With r2SCAN, we obtain for Be on Si's site at the perfect 60° dislocation in Si (Fd-3m, #227) (Burgers vector 1/2⟨110⟩, line along ⟨110⟩, glide plane (111), core structure: glide set, with a 5/7 ring and its core atoms paired along the line, one defect per 15.4 Å of line) (remark: this method missed its lab check; the clean dislocation would itself be charged) a binding energy to the dislocation (positive = attractive) for a mid-gap Fermi level, charge state 0 at the core and -2 in the bulk of 0.88 eV.

With r2SCAN, we obtain for substitutional gallium (Ga_Al) near the interface in an amorphous Al2O3-on-InGa3Zn2O8 stack, both layers amorphous (5.1 Å into the amorphous Al2O3 from interface 1, at a site bonded to 6 O, Fermi level at the VBM of amorphous InGa3Zn2O8, against α-Ga and fcc Al) (remark: one site in one model; not checked against measurements) an E^f (q = +1) of 2.99 eV and an E^f (q = 0) of 3.21 eV.

Calculations on Rh diffusing interstitially in TaN (P-62m, #189) with RPBE on r2SCAN geometries (remark: not checked against measurements) yield an Em along [001] of 2.57 eV, an upper bound on the 3D migration barrier of 3.10 eV, an E_int − E_min, with E_int for the true interstitial and E_min for the lowest-energy form, on a host site of 0.79 eV and a migration barrier for purely interstitial diffusion, without occupying a host lattice site of 1.77 eV.

With B3LYP-D4/C-PCM, we obtain for the transition state in the aqueous oxidation of the Ge-Ge bond of GeH3-GeH3 (a cluster model of germanium) by H2O2 with NH3 (3 further explicit waters, etchant at 1 mol/L, its parts already together, one-step oxidation; at this point: 2 Ge-O bonds form, Ge-Ge breaks and O-O breaks) a germanium–germanium separation along the bond to the leaving group of 2.574 Å, a magnitude of the imaginary wavenumber of 521 1/cm, an incipient Ge–O bond length of 2.270 Å and an entering group–reaction centre–leaving group angle of 54 deg.

Calculations on an N dangling bond (backed by three Ga) near the interface of HfO2 on GaN(0001) (1.2 Å into the GaN from interface 2, the N face, (000-1), of GaN against HfO2, total charge +1, reaction: among the atoms of N-H + H on an anion, a step that breaks N-H and O-H and forms N-H and O-H) with HISS + transition-state theory with a kT/h prefactor (remark: one path at one site in one model; a more direct path may be much lower; not checked against measurements) yield a log10 kf (kf in s⁻¹, ZPE-corrected) at 125 °C of -3.6, a log10 kf (kf in s⁻¹, ZPE-corrected) at 400 °C of 3.4, a log10 of the backward rate constant in s⁻¹, including ZPE correction, at 125 °C of -3.8 and a log10 of the backward rate constant in s⁻¹, including ZPE correction, at 400 °C of 3.3.

With r2SCAN+rVV10, we obtain for the reaction B-O-H* + InMe3 → B-O-InMe2* + CH4 (next cycle's ligand exchange; following O-H* + BCl3 → O-BCl2* + HCl and then O-BCl2* + H2O → O-BCl(OH)* + HCl and then O-BCl(OH)* + H2O → O-B(OH)2* + HCl; the grafted B is bonded to one O of the surface) on α-cristobalite SiO2(101) surface with 4.9 single silanol groups/nm² (1.63 nm² cell) a ZPE contribution to Ea (from the adsorbed state) of -0.11 eV, a zero-point correction to ETS − E(separated reactants) of -0.05 eV and a vibrational zero-point contribution to the adsorption energy ΔE_ads in the pre-reaction complex of 0.06 eV.

With r2SCAN, we obtain for a Ga atom (bonded to 4 O; 3.35 Å from the defect) at an O vacancy (charge 0; the missing O was bonded to 3 Ga; nearest metals Ga at 1.4 Å, Ga at 1.5 Å, Ga at 2.8 Å, Ga at 3.2 Å and Ga at 3.3 Å) in amorphous Ga2O3 (remark: not checked against measurements; a learned potential made the glass; with the core hole its sign may differ) a ΔEB(Ga 1s, initial state) with respect to the pristine-film Ga average of 0.56 eV and a ΔEB(Ga 1s, initial state) with respect to the same site in the defect-free cell of 0.17 eV.

Calculations on H3O⁺-mediated In–P bond hydrolysis in In(OH)2(H2O)–PH2 (InP cluster model) in aqueous solution (2 further explicit waters, etchant at 1 mol/L, hydrolysis) with LC-ωPBE-D3(BJ)/SMD//B3LYP-D4 (remark: this method missed its lab check; includes the metal's uptake of water; the metal may hold too few waters) yield a relative Gibbs energy of the pre-reactive complex (25 °C, separated reactants as zero) of -43.9 kJ/mol, a Gibbs free energy of TS1 relative to the separated reactants (3 H transfers) at 25 °C of 27.1 kJ/mol, a ΔG of INT relative to isolated reactants at 25 °C (bond uncleaved, no new non-water ligand on the metal) of -23.0 kJ/mol, a Gibbs energy at 25 °C of the second transition state, where the indium–phosphorus bond breaks, referenced to infinitely separated reactants of -3.3 kJ/mol and a free energy of the product complex with respect to the isolated reactants at 25 °C of -21.5 kJ/mol.

With optB88-vdW//rev-vdW-DF2, we obtain for the (0001) facet of Ti5Si3, Si/Ti-terminated, with adsorbed CO (1.44 nm² cell) (remark: not checked against measurements) an average adsorption energy per adsorbate at a coverage of 2.8 nm⁻² (negative if bound) of -2.14 eV and an average adsorption energy per adsorbate at a coverage of 4.2 nm⁻² (negative if bound) of -1.80 eV.

Calculations on O_i near the a-HfO2/1L-WS2 interface (3.7 Å into the amorphous HfO2 from interface 2, bonded to 2 Hf at charge 0, bonded to 4 Hf at charge -2, Fermi level at the VBM of monolayer WS2, against O2 molecules) with HISS (remark: one site in one model; includes a wider rearrangement of the stack; its depth differs with its charge; not checked against measurements) yield an E^f (q = -2) of 2.60 eV.

With RPBE, we obtain for P diffusion along the coincidence interface of Cu(111) with β-Si3N4(0001) (matched at 9:1 surface cells, rotated by 0°, Si3N4 strained by -0.3% and -0.3%) (remark: the same calculation in r2SCAN missed its lab check; an idealized interface) an Arrhenius activation energy for diffusion along [-101], including any point-defect formation term of 1.23 eV and an Arrhenius activation energy for diffusion along [1-21], including any point-defect formation term of 1.23 eV.

With r2SCAN + one-dimensional multiphonon theory with HSE06 coupling, we obtain for a vacant Ga site next to Hf incorporated on the In sublattice (VGa–HfIn) in InGaZnO4 (P2/m, #10) (with its cations ordered, on the In site with 6 O neighbours at a mean 2.19 Å, net spin 1 μB at charge -1 and 0 μB at charge -2) (remark: from an extrapolated curve; near or past the s-wave limit, so it only shows fast capture; such values missed their lab check badly, and real capture can be far faster) a direct multiphonon hole capture cross-section at 300 K, charge state -2 of 2.3e-14 cm².

Calculations on a C self-interstitial next to vanadium incorporated on the Si sublattice in 4H-SiC (4H polytype, charge +1, spin 1, on the quasi-cubic site of Si, about C3v symmetry, nucleus: Si with 4 C at 1.85 to 1.90 Å, 3.21 Å from the atom with the most spin, mean of 6 alike) with PBEsol on HSE06 geometries (remark: the ground state is unsure) yield an integrated spin magnetization in the atom's Voronoi volume of 0.009 electrons.

Calculations on the etch step (*C)3CH + H(g) → (*C)2CH2 + *C• (H• breaking the C-C back bond) on diamond(111) with one H on each top C atom (0.88 nm² cell) with r2SCAN+rVV10 (remark: not checked against measurements) yield an energy of adsorption before reaction (negative = favourable) of -0.12 eV and a reaction energy from separated reactants to product of 1.48 eV.

With r2SCAN, we obtain for Ga impurity at the (11-21) symmetric tilt boundary with [1-100] tilt axis in hexagonal close-packed Ru (one solute atom per 0.84 nm²) (remark: not checked against measurements; the host has moments that may be an artifact) a surface binding energy of the solute relative to a substitutional site in bulk Ru, negative for binding, for the site inherited from the cleaved boundary of -2.00 eV.

Calculations on an extra Ti atom in silicon-rich hydrogenated amorphous silicon nitride (SiN:H) with 13% H (mean over cells' lowest sites) with r2SCAN (remark: not checked against measurements; the glass is a bond-switching model) yield a (2+/+) thermodynamic transition level above the valence band edge of 0.38 eV and a (+/0) thermodynamic transition level above the valence band edge of 0.89 eV.

With r2SCAN+rVV10, we obtain for one NH3 molecule in Si52N56H16 supercell representing Si-rich amorphous SiN:H with 13 at% H (at one cell's bottleneck, centred 1.57 Å from the nearest atom of the undisturbed glass, closest contact H to H 1.31 Å, at the transition state) (remark: the glass is a bond-switching model; bonds of the glass change; for the intact gas, which may also react with the glass; the gas only turns or shifts at the saddle; a lower path may be missing) a total Bader charge of the molecule of -0.09 e, a longest intramolecular bond length of 1.041 Å, a largest atomic displacement u_max (glass atoms only) of 2.05 Å and a strain energy of the glass network of 4.59 eV.

Calculations on the reaction 12 HfCpCl3(g) + 4 NH3(g) → Hf3N4(s) + 9 HfCl4(g) + 12 CpH(g) with r2SCAN+rVV10//rev-vdW-DF2 (remark: this method missed its lab check, putting depositions too far uphill) yield an electronic energy of reaction of 9.67 eV, a Gibbs free energy of reaction at 200 °C and 1 bar partial pressure of each gas of 5.49 eV, a Gibbs free energy of reaction at 300 °C and 1 bar partial pressure of each gas of 4.80 eV and a Gibbs free energy of reaction at 400 °C and 1 bar partial pressure of each gas of 4.15 eV.

Calculations on O vacancy in the vicinity of the a-SiO2/a-Al2O3 interface (1.7 Å into the amorphous SiO2 from interface 1) with TASK (remark: one site in one model; a metastable level in HSE06; the same calculation in HSE06 missed its lab check) yield an Et − Ev (+2/+1), a-Al2O3 of 2.36 eV and an Et − Ev (+1/0), a-Al2O3 of 1.77 eV.

Calculations on Gd incorporated on the Al sublattice (GdAl) in Al7BN8 (Cm, #8) (an ordered alloy, on the 4b site with 4 N neighbours at a mean 1.90 Å) with DD-RSH-CAM yield a distance between Gd and its nearest neighbor N in the +2 charge state of 2.16 Å, a gadolinium displacement from the lattice site in the +2 charge state of 0.78 Å, a distance between Gd and its nearest neighbor N in the 0 charge state of 2.15 Å, a gadolinium displacement from the lattice site in the 0 charge state of 0.06 Å, a distance between Gd and its nearest neighbor N in the -1 charge state of 2.20 Å and a gadolinium displacement from the lattice site in the -1 charge state of 0.12 Å.

With r2SCAN, we obtain for an O atom (bonded to 2 In and 1 Ga; 3.11 Å from the defect) at an O vacancy (charge 0; the missing O was bonded to 1 In, 1 Ga and 1 Zn; nearest metals Zn at 1.6 Å, Ga at 1.6 Å, In at 2.2 Å, Ga at 3.2 Å and Ga at 3.7 Å) in amorphous In-Ga-Zn oxide (In:Ga:Zn = 3:2:1) (remark: such values missed their lab check; a learned potential made the glass) a ¹⁷O QCC (C_Q) of 4.33 MHz and a ηQ of 0.49.

With r2SCAN molecular dynamics, we obtain for the recoil ejection of CuCl from the surface of (100)-oriented copper with 1.0 × 10¹⁴ chlorine atoms/cm² added to its bare surface (kick along the outward normal to the group CuCl as a whole with ligands that it shared with its neighbours, which has 8 Cu-Cu and 3 Cl-Cu bonds to the surface and whose Cu lies 1.67 Å below the highest atom, 1.01 nm² cell at 0 K, one trajectory after a recoil of 5.193 eV) a peak restoring force on the CuCl group of 2.07 eV/Å, a height gain of the CuCl at peak restoring force of 0.690 Å, a polar ejection angle θ of CuCl at the moment of escape of 12 deg, an in-plane centre-of-mass kinetic energy of the CuCl group as it comes free of 0.01 eV, a KE_rot + KE_vib of CuCl as it clears the surface of 0.32 eV and a slab kinetic energy at the moment of CuCl escape of 0.17 eV.

With LAK on r2SCAN geometries, we obtain for an O atom (bonded to 2 Ga and 2 Zn; 3.64 Å from the defect) at interstitial H (charge -1; as H on metal; nearest metals Ga at 1.6 Å, Zn at 2.1 Å, Zn at 2.8 Å, Ga at 2.9 Å and Zn at 3.5 Å) in non-crystalline Ga-Zn oxide of metal composition Ga:Zn = 2:1 (remark: such values missed their lab check; a learned potential made the glass; usually not the lowest form at this charge; includes a lasting rearrangement of the glass) a ¹⁷O QCC (C_Q) of 2.97 MHz.

With harmonic transition-state theory on RPBE//rev-vdW-DF2, we obtain for the surface reaction SiBr2CH3(a) → SiBrCH3(a) + Br(a) on the Si termination of hexagonal MoSi2(10-11) (remark: no saddle, as the path falls straight to the products) a log₁₀ of the forward rate constant kf (s⁻¹) at 200 °C of 8.7, a log₁₀ of the forward rate constant kf (s⁻¹) at 300 °C of 9.3 and a log₁₀ of the forward rate constant kf (s⁻¹) at 400 °C of 9.7.